Calculated properties

Crystal & Symmetry & System & Method & Remark & Result \\
\hline
pristine TiN (100) facet & - & Al atom (bonded to H and 2 C, and to N of the surface) of intact adsorbed AlHMe2, coverage 0.86 × 10¹⁴ cm⁻² & r2SCAN ΔSCF on r2SCAN+rVV10 geometries & not checked against measurements & core-level Al 2p3/2 binding-energy shift (relative to Al bonded to H and 2 C in gaseous AlHMe2, after adding the adsorbate-free surface's work function) -3.46 eV; initial-state part of the Al 2p3/2 shift (relative to Al bonded to H and 2 C in gaseous AlHMe2, after adding the adsorbate-free surface's work function) -0.84 eV; final-state (screening) part of the Al 2p3/2 shift (relative to Al bonded to H and 2 C in gaseous AlHMe2, after adding the adsorbate-free surface's work function) -2.62 eV \\
elementary step BH$_{2}$N(C(CH$_{3}$)(NCH(CH$_{3}$)$_{2}$))(CH(CH$_{3}$)$_{2}$)* → BHN(C(CH$_{3}$)(NCH(CH$_{3}$)$_{2}$))(CH(CH$_{3}$)$_{2}$)* + H* over Cu(111) & - & - & rev-vdW-DF2 & this method missed its lab check; a lower, chelated state may have been missed & E$_{a}$ from the adsorbed reactant 0.64 eV \\
In at the bcc-Mo Σ17 (530)[001] symmetric tilt grain boundary & - & solute concentration at the boundary of 1 atom/0.87 nm² & DFT-r2SCAN & not checked against measurements & surface segregation energy from a substitutional site in bulk Mo, solute at its most stable site on either fracture surface (negative if bound) -2.80 eV \\
Rh(CH$_{2}$CHCH$_{2}$)(CO)$_{2}$* + H* → Rh(CO)$_{2}$* + CH$_{3}$CHCH$_{2}$* on Rh(111) & - & - & harmonic transition-state theory on rev-vdW-DF2 & this method missed its lab check on barriers; a ligand is bound by another atom than usual; DFT didn't follow the whole path & log10 of the reverse rate constant in s⁻¹ at 300 °C, per site at unit coverages 5.6 \\
SiF$_{3}$I on Si-terminated ZrSi$_{2}$(021) (cell axes c < a < b) & - & - & rev-vdW-DF2 & this method missed its lab check on binding energies & harmonic Gibbs free energy of adsorption at 10 Pa and 200 °C 0.80 eV; harmonic Gibbs free energy of adsorption at 10 Pa and 300 °C 1.04 eV; harmonic Gibbs free energy of adsorption at 10 Pa and 400 °C 1.28 eV \\
gallium(III) phosphide & F$\bar{4}$3m & Cu_i at the 30° P-core Shockley partial, Burgers vector 1/6⟨112⟩, line along ⟨110⟩, glide plane (111), core structure: glide set, with its core atoms paired along the line, one defect per 15.4 Å of line & HSE06 on r2SCAN geometries & not checked against measurements; includes the potential of a charged line, which depends on the cell & charge transition level ε(+1/-1) at the dislocation core, relative to the bulk VBM 0.44 eV \\
gallium(III) nitride & - & (Ca$_{Ga}$–Sn$_{Ga}$) defect complex, charge 0, atom: Sn with 4 N at 2.00 to 2.06 Å, part of the defect & HSE06 ΔSCF on r2SCAN geometries & such values missed their lab check, which had only other elements & Sn 3d core-level shift with respect to Sn_Ga in the +1 charge state -0.49 eV \\
hydroxyl-terminated α-Al$_{2}$O$_{3}$(0001) (15.3 μ-OH/nm²) & - & band of the C-C stretch of CH3 bonded to C (mixed with the rock of CH3 bonded to C; one mode per cell) at the reacting site after the step O-H* + Ru(EtCp)2 → O-Ru(EtCp)* + EtCpH, lateral cell size 1.4 nm² & rev-vdW-DF2 & not checked against measurements; the product may have lower forms & IR band intensity per simulation cell (electric field along the surface normal) 0.0 km/mol \\
Hf(CH3NCH2)(N(CH3)2)2Cp adsorbed on Hf/N-terminated HfN(100) & - & - & rev-vdW-DF2 & some starts fell apart, so it may be short-lived & shortest Hf-N distance (adsorbate Hf, surface N) 2.22 Å; shortest Hf_ads–Hf_surf distance 3.18 Å; shortest C-Hf distance (adsorbate C, surface Hf) 2.45 Å; shortest N-Hf distance (adsorbate N, surface Hf) 2.29 Å; max. Hf-C bond length (adsorbate) 2.75 Å; max. Hf-N bond length (adsorbate) 2.40 Å \\
2-atom Sn cluster on the Pt(111) surface & - & most stable configuration found, no reaction with the surface & DFT-PBEsol & the same calculation in r2SCAN+rVV10 missed its lab check & binding energy per atom relative to isolated adatoms (positive = bound) -0.11 eV; single-atom removal energy, referenced to an isolated adatom on the surface -0.22 eV \\
germanium & - & (C$_{Ge}$–V$_{Ge}$) defect complex, ground-state structure at each charge state q & DD-r2SCAN & the spin is unsure & (0/−1) charge transition level above the VBM 0.12 eV; rate of change with pressure of E$_{T}$ − E$_{V}$ for the (0/-1) level 0 meV/GPa; d[E$_{C}$ − ε(0/-1)]/dP 48 meV/GPa \\
gaseous BMe2(acac) & - & name: (acetylacetonato)dimethylborane & G0W0@ωB97X-D3(BJ)//ωB97X-D3(BJ) & - & binding energy of occupied level 1 counted down from the HOMO, degenerate levels counted once 8.9 eV; binding energy of occupied level 2 counted down from the HOMO, degenerate levels counted once 10.6 eV; binding energy of occupied level 3 counted down from the HOMO, degenerate levels counted once 11.0 eV; binding energy of occupied level 4 counted down from the HOMO, degenerate levels counted once 11.4 eV; binding energy of occupied level 5 counted down from the HOMO, degenerate levels counted once 12.5 eV; binding energy of occupied level 6 counted down from the HOMO, degenerate levels counted once 12.9 eV \\
4H-carborundum & - & (B$_{Si}$–S$_{C}$) defect complex, 4H polytype, charge 0, spin 1/2, on the hexagonal site of C and the hexagonal site of Si, about Cs symmetry, nucleus: Si with 4 C at 1.88 to 1.90 Å, 2.83 Å from the atom with the most spin & DFT-HSE06 & the cell is far too small for this state; sensitive to the k-mesh; the isotropic part lacks core polarization & Fermi-contact hyperfine coupling a for silicon-29 4.76 MHz; ²⁹Si anisotropic hyperfine parameter b (with A∥ = a + 2b) -2.03 MHz \\
AlN(10$\bar{1}$0) passivated with a single OH on every outermost Al and a single H on every outermost N & - & etch step *Al + *NH + HCl(g) + H2O(g) → *Al-Cl + *NH-H + H2O(g) (HCl splitting its H-Cl bond over Al and NH, with H2O as the proton's relay), periodic slab with a lateral area of 0.93 nm² & rev-vdW-DF2//r2SCAN+rVV10 & not checked against measurements; a better way to the gas may need less; the surface is metastable, as it has a lower form & desorption energy of the gas-phase product 0.44 eV \\
(Zn, Ti) co-doped layered hexagonal AlN with 8.33% Zn and 8.33% Ti on the cation sites, layers held flat & - & -1% biaxial strain relative to the wurtzite phase's (0001) plane, one Al$_{40}$Zn$_{4}$Ti$_{4}$N$_{48}$ SQS cell & r2SCAN+rVV10 & - & cell volume per cation 18.88 Å3; lattice parameter ratio c/a 1.455; σ$_{∥}$ (mean in-plane stress, tensile positive) -37.7 GPa \\
monoclinic β polymorph of Ga$_{2}$O$_{3}$ (C2/m) with Ga-site Ta doping (site fraction 4.17%, dopant density 1.6×10²¹/cm³) & - & uncharged dopants in a regular array, each next to 6 oxygen atoms, r2SCAN lattice as before doping, mirror-only site symmetry, SOC ignored & LAK on r2SCAN geometries & not checked against measurements & average minority-spin Ta d-level energy in the conduction band above the valence-band edge 5.56 eV; minimum energy of the minority-spin Ta d band within the conduction band, measured from the valence-band edge 5.25 eV; top of the spin-minority Ta d states lying in the conduction band relative to the valence band maximum 5.91 eV; occupied fraction of the Ta d-derived minority-spin level inside the conduction band 0.0 %; Ta weight of the minority-spin Ta d level in the CB 64 % \\
Al$_{8}$SbAs$_{7}$ & F$\bar{4}$3m & Au$_{Al}$ defect, ordered alloy, 16e site, 3 As + 1 Sb neighbours at a mean 2.49 Å & r2SCAN with HSE06 band edges & spin-orbit coupling matters here, and is left out; less sure for a partly filled d or f shell; a charge may not be stable & (−1/−2) charge transition level above the VBM 1.55 eV; (−1/−2) charge transition level below the CBM 0.10 eV \\
unsupported monolayer h-BN & - & one impact of a neutral 5 eV H atom, 0° (normal) incidence, 0.71 Å from B and 0.73 Å from N, both at zero depth, 0 K, depth below the topmost host atom, negative for positions above it & r2SCAN molecular dynamics & one trajectory, not a mean & substrate kinetic energy E$_{k}$ at 14.2 fs 0.64 eV; substrate kinetic energy E$_{k}$ at 16.7 fs 0.48 eV; substrate kinetic energy E$_{k}$ at 19.1 fs 0.62 eV; substrate kinetic energy E$_{k}$ at 60.9 fs 0.76 eV \\
SiO$_{2}$ on the {0001} faces of 4H-SiC & - & Si atom (bonded to 3 C at 1.90 to 1.91 Å and 1 Si at 2.59 Å; 2.8 Å from the defect's centre; 0.5 Å into the 4H-SiC from the interface at the Si face (0001) of 4H-SiC) at an O vacancy with added 2 H (charge +2; 1.2 Å into the amorphous SiO2 from the interface at the Si face (0001) of 4H-SiC) in a stack & r2SCAN ΔSCF on HSE06 geometries & atoms' shifts narrowly missed their lab check; one small model of the interface; the passivant doesn't stay bonded at the defect; the frozen core made Si's shifts 12% too large in test molecules & Si 2p XPS chemical shift from the mean binding energy in the defect-free 4H-SiC interior 1.20 eV \\
a-Si$_{3}$N$_{4}$ with F and NH (rearranged structure) & - & one impact of a neutral 5 eV O atom, normal incidence, impact parameter 1.77 Å to H (0.7 Å above the top) and 1.30 Å to N (at the top), slab at 0 K, depths below the host's highest atom, negative above it & r2SCAN molecular dynamics & the total energy wasn't well conserved; one trajectory, not a mean; a learned potential made the glass & ΔPE at 1.2 fs -0.06 eV; ΔPE at 9.2 fs -0.15 eV; ΔPE at 17.2 fs -0.03 eV; ΔPE at 25.3 fs 0.14 eV; ΔPE at 33.5 fs -0.37 eV; ΔPE at 41.9 fs 1.36 eV \\
α-cristobalite SiO$_{2}$(101) with a single-silanol density of 4.9 nm⁻² & - & band of the torsion of OH bonded to Si (one mode per cell) at the reacting site after the step O-HfBr3* + NH3 → O-HfBr2(NH2)* + HBr (earlier: HfBr4 binds at O-H and loses Br as HBr), lateral cell size 1.6 nm² & DFT-PBEsol & such values missed their lab check in r2SCAN+rVV10; another conformer than in r2SCAN+rVV10; the product may have lower forms & ω$_{harm}$ 945 cm⁻¹ \\
ZrO2/SiO2 on Si(001) & - & Si dangling bond (backed by three Si) (charge -1; 0.2 Å into the Si from the Si/SiO2 interface at the channel's upper face; nearest its centre are Si at 0.0 Å, Si at 2.4 Å and Si at 2.4 Å) in a stack & PBEsol on HSE06 geometries & atoms' shifts narrowly missed their lab check; one small model of the interface & defect-induced Si 2p core-level binding energy shift (initial-state approximation, mean of 2 atoms at 3.9 Å from the defect centre) -0.33 eV; defect-induced Si 2p core-level binding energy shift (initial-state approximation, mean of 2 atoms at 4.0 Å from the defect centre) -0.32 eV; initial-state shift in the 1s binding energy of one oxygen atom caused by the defect centered 4.0 Å away -0.30 eV; initial-state shift in the 1s binding energy of one oxygen atom caused by the defect centered 4.1 Å away -0.16 eV; initial-state shift in the 1s binding energy of one oxygen atom caused by the defect centered 4.2 Å away -0.29 eV; defect-induced Si 2p core-level binding energy shift (initial-state approximation, mean of 2 atoms at 4.2 Å from the defect centre) -0.27 eV \\
zinc-blende AlAs & F-43m & vacancy of Al next to interstitial H, charge -2, C3v symmetry, local vibrational mode: the 2nd highest of 2, a bend or wag of H across its bond to As, 2-fold degenerate & RPBE at r2SCAN's lattice & - & vibrational wavenumber in the harmonic approximation using a cell with 64 sites and a single k point 516 cm⁻¹ \\
amorphous Ga-Zn oxide (Ga:Zn = 1:1) & - & Ga atom (bonded to 4 O; 3.91 Å from the defect) at an O vacancy holding two H (charge 0; as two H on metals; the missing O was bonded to 2 Ga and 1 Zn; nearest metals Ga at 1.7 Å, Ga at 2.9 Å, Ga at 3.1 Å, Zn at 3.6 Å and Ga at 3.7 Å) & HSE06 on r2SCAN geometries & such values missed their lab check; a learned potential made the glass; includes a lasting rearrangement of the glass & C_Q (e²qQ/h) of ⁷¹Ga -12.6 MHz \\